Calculated properties

H-covered InP(001), 2×2 reconstructed, neutral As atom on P's site, 1.39 nm² periodic cell with one H atom on every dimer
functional: HSE06-D3(BJ)//r2SCAN+rVV10
remark: r2SCAN+rVV10 missed its lab check
segregation energy from the ninth atomic layer to the top atomic layer (a covered site) (negative if favourable): 0.23 eV
segregation energy from the ninth atomic layer to the top atomic layer (a threefold site next to one anion) (negative if favourable): -0.17 eV
segregation energy from the ninth atomic layer to the third atomic layer (negative if favourable): -0.15 eV
segregation energy from the ninth atomic layer to the fifth atomic layer (negative if favourable): -0.01 eV
segregation energy from the ninth atomic layer to the seventh atomic layer (negative if favourable): -0.04 eV

H-covered InP(001)-2×2, neutral N atom on P's site, one H on each dimer, 1.39 nm² cell
functional: HSE06-D3(BJ)//r2SCAN+rVV10
remark: r2SCAN+rVV10 missed its lab check
segregation energy from the ninth atomic layer to the top atomic layer (a covered site) (negative if favourable): -0.74 eV
segregation energy from the ninth atomic layer to the top atomic layer (a threefold site next to one anion) (negative if favourable): -0.38 eV
segregation energy from the ninth atomic layer to the third atomic layer (negative if favourable): -0.57 eV
segregation energy from the ninth atomic layer to the fifth atomic layer (negative if favourable): -0.03 eV
segregation energy from the ninth atomic layer to the seventh atomic layer (negative if favourable): -0.16 eV